[transition-state theory with Eckart tunneling on ωB97M-V//ωB97X-D3(BJ)] ligand redistribution NbCl5(g) + SiH2I2(g) → NbCl4I(g) + SiH2ClI(g) (remark: not checked against measurements): log10 of the rate constant in cm³ molecule⁻¹ s⁻¹ (100 °C, high-pressure limit) = -25.1, log10 of the rate constant in cm³ molecule⁻¹ s⁻¹ (200 °C, high-pressure limit) = -23.0, log10 of the rate constant in cm³ molecule⁻¹ s⁻¹ (300 °C, high-pressure limit) = -21.7, log10 of the rate constant in cm³ molecule⁻¹ s⁻¹ (400 °C, high-pressure limit) = -20.7
[transition-state theory with Eckart tunneling on ωB97M-V//ωB97X-D3(BJ)] gas-phase abstraction Ir(MeCp)(chd) + H → Ir(cyclo[C(CH2)CHCHCHCH])(chd) + H2, chd: 1,3-cyclohexadiene (remark: not checked against measurements): log10 of the rate constant in cm³ molecule⁻¹ s⁻¹ (100 °C, high-pressure limit) = -15.2, log10 of the rate constant in cm³ molecule⁻¹ s⁻¹ (200 °C, high-pressure limit) = -14.4, log10 of the rate constant in cm³ molecule⁻¹ s⁻¹ (300 °C, high-pressure limit) = -13.8, log10 of the rate constant in cm³ molecule⁻¹ s⁻¹ (400 °C, high-pressure limit) = -13.3
[transition-state theory with Eckart tunneling on PBE0-D3(BJ)//ωB97X-D3(BJ)] gas-phase formation of Al(SiCl3)(CH3)2 and SiHCl3 from AlH(CH3)2 and Si2Cl6 by silylation (remark: not checked against measurements; a far lower saddle may exist): log10 of the rate constant in cm³ molecule⁻¹ s⁻¹ (100 °C, high-pressure limit) = -21.8, log10 of the rate constant in cm³ molecule⁻¹ s⁻¹ (200 °C, high-pressure limit) = -20.4, log10 of the rate constant in cm³ molecule⁻¹ s⁻¹ (300 °C, high-pressure limit) = -19.4, log10 of the rate constant in cm³ molecule⁻¹ s⁻¹ (400 °C, high-pressure limit) = -18.7
[transition-state theory with Eckart tunneling on CCSD(T)//ωB97X-D3(BJ)] gas-phase oxidative addition CoCp(CO) + H2 → CoH2Cp(CO) (remark: the same calculation in ωB97M-V missed its lab check on rates; a large T1 diagnostic; needs a change of spin, so may be far slower; overstated, as the saddle lies below the reactants; may be far slower at low pressure; a path in another spin may be far faster; its basis overbinds saddles with such heavy atoms, so the barrier is probably too low): log10 of the rate constant in cm³ molecule⁻¹ s⁻¹ (100 °C, singlet path, high-pressure limit) = -8.8, log10 of the rate constant in cm³ molecule⁻¹ s⁻¹ (200 °C, singlet path, high-pressure limit) = -8.8, log10 of the rate constant in cm³ molecule⁻¹ s⁻¹ (300 °C, singlet path, high-pressure limit) = -8.7, log10 of the rate constant in cm³ molecule⁻¹ s⁻¹ (400 °C, singlet path, high-pressure limit) = -8.7
[transition-state theory with Eckart tunneling on PW6B95-D3(BJ)//ωB97X-D3(BJ)] the gas-phase ligand exchange Ta(CH3)3Cl2 + Si2H6 → TaH(CH3)2Cl2 + CH3SiH2SiH3 (remark: not checked against measurements): log10 of the rate constant in cm³ molecule⁻¹ s⁻¹ (100 °C, high-pressure limit) = -30.3, log10 of the rate constant in cm³ molecule⁻¹ s⁻¹ (200 °C, high-pressure limit) = -27.1, log10 of the rate constant in cm³ molecule⁻¹ s⁻¹ (300 °C, high-pressure limit) = -25.0, log10 of the rate constant in cm³ molecule⁻¹ s⁻¹ (400 °C, high-pressure limit) = -23.5
[transition-state theory with Eckart tunneling on PBE0-D3(BJ)//ωB97X-D3(BJ)] vapor-phase conversion of Co(CO)2(NO) into Co(C2H5)I(CO)2(NO) via CH3CH2I oxidative addition (remark: the same calculation in ωB97M-V missed its lab check on rates; spin-contaminated; may be far slower at low pressure; backside and radical paths weren't searched): log10 of the rate constant in cm³ molecule⁻¹ s⁻¹ (100 °C, high-pressure limit) = -23.2, log10 of the rate constant in cm³ molecule⁻¹ s⁻¹ (200 °C, high-pressure limit) = -21.5, log10 of the rate constant in cm³ molecule⁻¹ s⁻¹ (300 °C, high-pressure limit) = -20.4, log10 of the rate constant in cm³ molecule⁻¹ s⁻¹ (400 °C, high-pressure limit) = -19.5
[transition-state theory with Eckart tunneling on r2SCAN-D4//ωB97X-D3(BJ)] gas-phase abstraction Cu(iPr-amd) + Cl → Cu(CH3CH(CH3)NC(CH3)NC(CH3)CH3) + HCl, iPr-amd: N,N'-diisopropylacetamidinate (remark: not checked against measurements; in ωB97M-V at 300 °C it's limited by collisions, so only an upper bound; overstated, as the saddle lies below the reactants; the pair may be trapped as a complex): log10 of the rate constant in cm³ molecule⁻¹ s⁻¹ (100 °C, high-pressure limit) = -9.4, log10 of the rate constant in cm³ molecule⁻¹ s⁻¹ (200 °C, high-pressure limit) = -9.3, log10 of the rate constant in cm³ molecule⁻¹ s⁻¹ (300 °C, high-pressure limit) = -9.3, log10 of the rate constant in cm³ molecule⁻¹ s⁻¹ (400 °C, high-pressure limit) = -9.3
[transition-state theory with Eckart tunneling on ωB97M-V//ωB97X-D3(BJ)] vapor-phase conversion of RhCl(CO)2 into RhH(CH3)Cl(CO)2 via CH4 oxidative addition (remark: this method missed its lab check on rates; may be far slower at low pressure): log10 of the rate constant in cm³ molecule⁻¹ s⁻¹ (100 °C, high-pressure limit) = -22.0, log10 of the rate constant in cm³ molecule⁻¹ s⁻¹ (200 °C, high-pressure limit) = -20.0, log10 of the rate constant in cm³ molecule⁻¹ s⁻¹ (300 °C, high-pressure limit) = -18.7, log10 of the rate constant in cm³ molecule⁻¹ s⁻¹ (400 °C, high-pressure limit) = -17.8
[transition-state theory with Eckart tunneling on ωB97M-V//ωB97X-D3(BJ)] gas-phase ligand exchange Co(acac)2 + BH3 → CoH(acac) + BH2OC(CH3)(CHC(CH3)(O)), acac: acetylacetonate (remark: not checked against measurements): log10 of the rate constant in cm³ molecule⁻¹ s⁻¹ (100 °C, high-pressure limit) = -17.1, log10 of the rate constant in cm³ molecule⁻¹ s⁻¹ (200 °C, high-pressure limit) = -16.3, log10 of the rate constant in cm³ molecule⁻¹ s⁻¹ (300 °C, high-pressure limit) = -15.8, log10 of the rate constant in cm³ molecule⁻¹ s⁻¹ (400 °C, high-pressure limit) = -15.4
[transition-state theory with Eckart tunneling on PBE0-D3(BJ)//ωB97X-D3(BJ)] gas-phase reaction MoCp2 + Si(NH2)4 → MoH(NHSi(NH2)3)Cp2, second reactant: a molecular model of an amino group; surface modeled: silicon nitride (remark: not checked against measurements; needs a change of spin, so may be far slower): log10 of the rate constant in cm³ molecule⁻¹ s⁻¹ (100 °C, singlet path, high-pressure limit) = -23.0, log10 of the rate constant in cm³ molecule⁻¹ s⁻¹ (200 °C, singlet path, high-pressure limit) = -21.5, log10 of the rate constant in cm³ molecule⁻¹ s⁻¹ (300 °C, singlet path, high-pressure limit) = -20.5, log10 of the rate constant in cm³ molecule⁻¹ s⁻¹ (400 °C, singlet path, high-pressure limit) = -19.8
[transition-state theory with Eckart tunneling on PW6B95-D3(BJ)//ωB97X-D3(BJ)] the gas-phase reaction Ru(chd)(CO)2 + SiH3NHSiH3 → RuH(N(SiH3)2)(chd)(CO)2, second reactant: a molecular model of an imide bridge; surface modeled: silicon nitride; chd: 1,3-cyclohexadiene (remark: not checked against measurements; part of the path wasn't followed, so the barrier may be higher): log10 of the rate constant in cm³ molecule⁻¹ s⁻¹ (100 °C, high-pressure limit) = -25.7, log10 of the rate constant in cm³ molecule⁻¹ s⁻¹ (200 °C, high-pressure limit) = -23.7, log10 of the rate constant in cm³ molecule⁻¹ s⁻¹ (300 °C, high-pressure limit) = -22.4, log10 of the rate constant in cm³ molecule⁻¹ s⁻¹ (400 °C, high-pressure limit) = -21.4
[transition-state theory with Eckart tunneling on r2SCAN-D4//ωB97X-D3(BJ)] vapor-phase conversion of CoCl2 into CoH(SiH3)Cl2 via SiH4 oxidative addition (remark: the same calculation in ωB97M-V missed its lab check on rates; a lower saddle may exist; part of the path wasn't followed, so the barrier may be higher; needs a change of spin, so may be far slower; may be far slower at low pressure; a path in another spin may be far faster): log10 of the rate constant in cm³ molecule⁻¹ s⁻¹ (100 °C, sextet path, high-pressure limit) = -53.5, log10 of the rate constant in cm³ molecule⁻¹ s⁻¹ (200 °C, sextet path, high-pressure limit) = -44.6, log10 of the rate constant in cm³ molecule⁻¹ s⁻¹ (300 °C, sextet path, high-pressure limit) = -38.7, log10 of the rate constant in cm³ molecule⁻¹ s⁻¹ (400 °C, sextet path, high-pressure limit) = -34.5
[transition-state theory with Eckart tunneling on ωB97M-V//ωB97X-D3(BJ)] the gas-phase ligand exchange SiCl4 + AlH(CH3)2 → SiHCl3 + Al(CH3)2Cl (remark: not checked against measurements; overstated, as the saddle lies below the reactants): log10 of the rate constant in cm³ molecule⁻¹ s⁻¹ (100 °C, high-pressure limit) = -15.1, log10 of the rate constant in cm³ molecule⁻¹ s⁻¹ (200 °C, high-pressure limit) = -15.1, log10 of the rate constant in cm³ molecule⁻¹ s⁻¹ (300 °C, high-pressure limit) = -15.0, log10 of the rate constant in cm³ molecule⁻¹ s⁻¹ (400 °C, high-pressure limit) = -14.9
[transition-state theory with Eckart tunneling on ωB97M-V//ωB97X-D3(BJ)] gas-phase protolysis Rh(cod)Cp + HI → Rh(cod)I + CpH, cod: 1,5-cyclooctadiene (remark: this method missed its lab check on rates): log10 of the rate constant in cm³ molecule⁻¹ s⁻¹ (100 °C, high-pressure limit) = -22.0, log10 of the rate constant in cm³ molecule⁻¹ s⁻¹ (200 °C, high-pressure limit) = -20.3, log10 of the rate constant in cm³ molecule⁻¹ s⁻¹ (300 °C, high-pressure limit) = -19.1, log10 of the rate constant in cm³ molecule⁻¹ s⁻¹ (400 °C, high-pressure limit) = -18.3
[transition-state theory with Eckart tunneling on PBE0-D3(BJ)//ωB97X-D3(BJ)] gas-phase abstraction Ti(N(CH3)2)3Cp + H → Ti(CH3NCH2)(N(CH3)2)2Cp + H2 (remark: not checked against measurements): log10 of the rate constant in cm³ molecule⁻¹ s⁻¹ (100 °C, high-pressure limit) = -10.6, log10 of the rate constant in cm³ molecule⁻¹ s⁻¹ (200 °C, high-pressure limit) = -10.7, log10 of the rate constant in cm³ molecule⁻¹ s⁻¹ (300 °C, high-pressure limit) = -10.7, log10 of the rate constant in cm³ molecule⁻¹ s⁻¹ (400 °C, high-pressure limit) = -10.7
[transition-state theory with Eckart tunneling on PBE0-D3(BJ)//ωB97X-D3(BJ)] gas-phase reaction Mo(CO)5 + SiH3OH → MoH(OSiH3)(CO)5, second reactant: a molecular model of a lone silanol, in its smallest model; surface modeled: silica (remark: not checked against measurements): log10 of the rate constant in cm³ molecule⁻¹ s⁻¹ (100 °C, high-pressure limit) = -26.4, log10 of the rate constant in cm³ molecule⁻¹ s⁻¹ (200 °C, high-pressure limit) = -23.9, log10 of the rate constant in cm³ molecule⁻¹ s⁻¹ (300 °C, high-pressure limit) = -22.2, log10 of the rate constant in cm³ molecule⁻¹ s⁻¹ (400 °C, high-pressure limit) = -21.0